First-principles data

formula; symmetry; functional; remark; result
rhombohedral SrCaNF; R3m; DFT (r2SCAN); signs depend on the cell's orientation; "piezoelectric strain coefficient (d15) 35.2 pC/N; piezoelectric strain coefficient (d22) 5.2 pC/N; piezoelectric strain coefficient (d31) 0.6 pC/N; piezoelectric strain coefficient (d33) -0.8 pC/N"
orthorhombic La4O4SeS2; Amm2; DFT (r2SCAN); signs depend on the cell's orientation; "piezoelectric strain coefficient (d15) 52.5 pC/N; piezoelectric strain coefficient (d24) -1.3 pC/N; piezoelectric strain coefficient (d31) 0.9 pC/N; piezoelectric strain coefficient (d32) -0.3 pC/N; piezoelectric strain coefficient (d33) -0.3 pC/N"
monoclinic Mg2Si2As3P; C2; DFT (r2SCAN); signs depend on the cell's orientation; "piezoelectric strain coefficient (d34) 2.9 pC/N; piezoelectric strain coefficient (d36) 0.4 pC/N"
Ga2AlN3; Imm2; DFT (r2SCAN); signs depend on the cell's orientation; "piezoelectric strain coefficient (d15) 2.3 pC/N; piezoelectric strain coefficient (d24) -2.4 pC/N; piezoelectric strain coefficient (d31) 1.3 pC/N; piezoelectric strain coefficient (d32) -1.2 pC/N; piezoelectric strain coefficient (d33) -0.1 pC/N"